DFT results

Calculations on the reaction COOH* → CO* + OH* on Mo/N-terminated β-Mo2N(001) with optB88-vdW//rev-vdW-DF2 (remark: not checked against measurements) yield a ΔEr (each adsorbed species calculated separately) of -0.65 eV. Calculations on the etch step *WF2 + *F → WF3(g) (the W is an adatom, and takes F from the terrace) on W(110) with a terrace F density of 3.5 per nm² (surface unit cell of 1.13 nm²) with RPBE//r²SCAN+rVV10 (remark: not checked against measurements; a higher saddle may lie on the way; a lower path may exist) yield a reaction barrier of 0.96 eV and a reverse barrier from the adsorbed products of 0.09 eV. Calculations on gas-phase dissociative attachment (e + PH(OH) → OH⁻ + PH) with r²SCAN-D4//ωB97X-D3(BJ) (remark: not checked against measurements) yield a thermochemical threshold at 0 K of 2.11 eV. Calculations on an S atom (bonded to 2 C, and to Mo of the surface) of intact adsorbed thiophene on Mo(110) (clean surface) (at a coverage of 0.89/nm²) with RPBE ΔSCF on r²SCAN+rVV10 geometries (remark: its lab check passed, but had no case like this; at best metastable, as a reacted form is lower) yield a S 2p3/2 core-electron binding energy (CEBE) from EF on a scale anchored to one measured line of 163.21 eV. Calculations on the product complex of the gas-phase ligand exchange Ni(CH2CHCH2)Cp + SiH2Cl2 → NiCpCl + SiH2ClCH2CHCH2 (spin singlet) with PBE0-D3(BJ)//ωB97X-D3(BJ) (remark: not checked against measurements) yield an enthalpy at 298 K with respect to the infinitely separated reactants of -23.6 kJ mol⁻¹. With r²SCAN, we obtain for H_i diffusion in TiSi2 (titanium silicide) (space group Fddd) (highest-energy TS for 3D migration, H coordination: 2 Si + 1 Ti) a shortest hydrogen-silicon distance of 1.68 angstrom, a shortest hydrogen-titanium distance of 1.74 angstrom, a distance between the H atom and the closest Si site of the perfect lattice of 1.49 angstrom and a jump length of H of 2.46 angstrom. With r²SCAN+rVV10, we obtain for the reaction O-H* + Hf(NMe2)4 → O-Hf(NMe2)3* + HNMe2 (Hf(NMe2)4 = tetrakis(dimethylamido)hafnium) at a full inhibitor layer of (3-aminopropyl)triethoxysilane (bound by APTES + H* → SiC7H18NO2* + C2H6O; 1.4 per nm²), less one molecule per cell, on amorphous SiO2 film surface with an areal OH density of 4.1/nm² (1.45 nm² surface unit cell) (remark: not checked against measurements; one patch of a glass that a learned potential made; the slab has a lower form) a reaction energy before product desorption, relative to the separated reactants of -2.23 eV and an overall reaction energy, separated reactants to separated products of -1.78 eV. With LDA, we obtain for wurtzite AlN with Ca on 8.33% of the cation sites and Ti on 8.33% of the cation sites ((0001) film at 0% biaxial strain, one quasi-random Al40Ca4Ti4N48 cell) (remark: the same calculation in r2SCAN+rVV10 missed its lab check) an in-plane optical dielectric constant (perpendicular to c) of 5.08 and an ε∞,∥ of 5.40. With HSE06, we obtain for P on Al's site in wurtzite AlN (space group P63mc) (charge -1, spin 1/2, about Cs symmetry, nucleus: P with 2 N at 1.77 Å, part of the defect and with the most spin) (remark: this charge is never the stable one; the isotropic part lacks core polarization) an eigenvalue of A(³¹P) closest to zero of 252 MHz, an intermediate-magnitude principal value of the ³¹P hyperfine tensor of 282 MHz and a largest-magnitude principal value of the ³¹P hyperfine tensor of 941 MHz. Calculations on the reaction Ta(NMe2)5 → Ta(NMe2)4* + NMe2* (with one of the surface's OH pulled off it and onto the Ta, so that the unit has no bond to the surface; Ta(NMe2)5 = pentakis(dimethylamido)tantalum) on amorphous HfO2 film surface with an areal OH density of 6.7/nm² (1.19 nm² slab cell, gas phase at 10 Pa) with transition-state theory on ωB97M-V//r²SCAN+rVV10 (remark: r2SCAN+rVV10 missed its lab check on sticking probabilities; a lower, reacted state exists; a product has no bond to the surface, and might desorb; crowded by its periodic images; one patch of a glass that a learned potential made; the product can fall back, so it assumes a further step that takes 1 s; with estimated vibrations) yield a log10(net TOF / s⁻¹) at 150 °C, without competing reactions of -5.4, a log10(net TOF / s⁻¹) at 250 °C, without competing reactions of -7.5, a log10(net TOF / s⁻¹) at 350 °C, without competing reactions of -8.9 and a log10(net TOF / s⁻¹) at 450 °C, without competing reactions of -9.9. With PBEsol ΔSCF on r²SCAN+rVV10 geometries, we obtain for an N atom (bonded to 2 C and Zr, and to Al of the surface; one of 2 alike) of intact adsorbed ZrCp(NMe2)3 on clean (0001)-oriented α-Al2O3 surface (at a coverage of 0.73/nm²) (remark: not checked against measurements; partly dissociated, with a bond stretched by over 18%; at best metastable, as a reacted form is lower) a N 1s BE shift vs. N bonded to 2 C and Zr in ZrCp(NMe2)3(g) of 0.38 eV. With r²SCAN, we obtain for an O vacancy holding one H (charge 0; as H on metal; the missing O was bonded to 2 In and 1 Ga; nearest metals Ga at 1.6 Å, In at 2.2 Å, In at 2.7 Å, Ga at 3.1 Å and Ga at 3.4 Å) in non-crystalline In-Ga oxide of metal composition In:Ga = 1:2 (remark: not checked against measurements; a learned potential made the glass; this form is never the stable one in HSE06) a square root of the second central moment of the full EPR spectrum due to In, Ga and H hyperfine interactions of 898.6 mT, a standard deviation of the full EPR spectrum due to In, Ga and H hyperfine splittings excluding the largest-contributing nucleus of 35.4 mT and a spin participation ratio (as a fraction of a cell of about 180 atoms) of 0.027. With harmonic transition-state theory on optB88-vdW//rev-vdW-DF2, we obtain for the surface reaction Al(CH2CHCH2)(C2H5)_ads → Al(C2H5)_ads + CH2CHCH2_ads at the Al/Rh-terminated (110) surface of RhAl (remark: the same calculation in rev-vdW-DF2 missed its lab check on barriers) a log10 kb (s⁻¹ per site, unit coverages) at 300 °C of 7.5. Calculations on the gas-phase dissociative electron attachment e⁻ + CFClI → CFI + Cl⁻ with CCSD(T)//ωB97X-D3(BJ) (remark: not checked against measurements) yield a thermochemical threshold at 0 K of -0.90 eV. With r²SCAN-D4/SMD//B3LYP-D4, we obtain for the aqueous cleavage of the Zr-N bond of ZrF3-NHZr(OH)3 (a cluster model of the oxidised surface of a nitride of Zr) by water (3 further explicit waters, in pure water, hydrolysis) (remark: this method missed its lab check; the metal has fewer neighbors than in many solids, so may react far more easily than its film; the metal may hold too few waters; ωB97M-V's barriers on metals are below measured ones; forms with a further bridge, which can be much lower, were left out) a free energy of activation ΔG_act (25 °C, max. rise from reactants or any prior minimum) of 69.3 kJ mol⁻¹ and a per-bond log10 TST rate (rate in s⁻¹) in water alone at T = 25 °C of 0.7. With PBE0-D3(BJ)//ωB97X-D3(BJ), we obtain for the gas-phase ion-pair formation e⁻ + Mo(PMe3)2 → Mo(PMe3)⁻ + PMe3⁺ + e⁻ (remark: not checked against measurements) a thermochemical threshold at 0 K of 8.42 eV. Calculations on atomic C overlayer on the N-Ti co-terminated (100) face of TiN (1.07 nm² surface supercell) with rev-vdW-DF2 (remark: not checked against measurements; the surface itself rearranges) yield a mean reaction energy per adsorbate for forming the adlayer from CH4(g) and H2(g), at 5.6 nm⁻² of 3.34 eV, a mean reaction energy per adsorbate for forming the adlayer from CH4(g) and H2(g), at 9.3 nm⁻² of 3.48 eV and a mean reaction energy per adsorbate for forming the adlayer from CH4(g) and H2(g), at 11.2 nm⁻² of 3.59 eV. Calculations on the reaction CH3CH(CH2)NCHCNC(CH2)CH2* + O* → CH3CH(CH)NCHCNC(CH2)CH2* + OH* on the Ni(111) surface with harmonic transition-state theory on rev-vdW-DF2 (remark: this method missed its lab check on barriers) yield a log10 of the forward reaction rate per site in s⁻¹ at unit coverages and 200 °C of 2.5, a log10 of the forward reaction rate per site in s⁻¹ at unit coverages and 300 °C of 4.4, a log10 of the forward reaction rate per site in s⁻¹ at unit coverages and 400 °C of 5.7 and a log10 kb (s⁻¹ per site, unit coverages) at 300 °C of 4.2. Calculations on the Br + Nb system (two neutral atoms in free space) (spin treatment: unrestricted, state: lowest found) with scalar-relativistic r²SCAN yield a Nα − Nβ at R = 0.35 Å of 0.00, a Nα − Nβ at R = 0.4 Å of 0.00, a Nα − Nβ at R = 0.45 Å of 0.00, a Nα − Nβ at R = 0.5 Å of 2, a Nα − Nβ at R = 0.6 Å of 0.00 and a Nα − Nβ at R = 0.7 Å of 0.00. With harmonic transition-state theory on RPBE//rev-vdW-DF2, we obtain for Si3H8_ads → SiH3SiH2_ads + SiH3_ads on the Ni/Si-terminated (111) face of NiSi (areal density of preadsorbed Si = 2.6 nm⁻²) (1.16 nm² surface supercell) (remark: DFT didn't follow the whole path) a log10 kb (s⁻¹ per site, unit coverages) at 300 °C of -6.6 and a log10 of the reaction probability per incident gas molecule at 300 °C of -17.7. With r²SCAN + Boltzmann transport with a constant mean free path, we obtain for LaIr2Ge2 (lanthanum iridium germanide) (space group P4/nmm) (at the r2SCAN equilibrium geometry) (remark: not checked against measurements) a transverse ordinary magnetoresistance Δρ/ρ0 (three-axis mean, B × mean free path = 100 T·nm) of 0.79 %, a transverse ordinary magnetoresistance Δρ/ρ0 (three-axis mean, B × mean free path = 1000 T·nm) of 36 %, a longitudinal orbital MR ratio [ρ(B) − ρ(0)]/ρ(0) at Bℓ = 100 T nm, three-axis mean of 0.25 % and a longitudinal orbital MR ratio [ρ(B) − ρ(0)]/ρ(0) at Bℓ = 1000 T nm, three-axis mean of 5.4 %. Calculations on the reaction AlH2* + CuCl* → AlH2Cl* + Cu* on the Al-terminated θ-CuAl2(001) surface with harmonic transition-state theory on rev-vdW-DF2 (remark: this method missed its lab check on barriers; the surface itself rearranges; the saddle is only one stage's, and another may be higher; DFT didn't follow the whole path) yield a log10 kb (s⁻¹ per site, unit coverages) at 300 °C of 9.9. Calculations on the reaction CH3CH2CH3* → CH3CH2CH2* + H* on Co(0001) with harmonic transition-state theory on optB88-vdW//rev-vdW-DF2 (remark: the same calculation in rev-vdW-DF2 missed its lab check on barriers) yield a log10 k_fwd (s⁻¹) at 200 °C of 3.2, a log10 k_fwd (s⁻¹) at 300 °C of 4.7, a log10 k_fwd (s⁻¹) at 400 °C of 5.8, a log10 kb (s⁻¹ per site, unit coverages) at 300 °C of 6.6 and a log10 of the reaction probability per incident gas molecule at 300 °C of -6.8. Calculations on an extra N atom in amorphous WN (mean over cells) with r²SCAN on a learned potential's geometries (remark: a learned potential made the glass; too high, as those sites weren't relaxed in DFT) yield a median energy of its other sites above the most stable of 2.99 eV.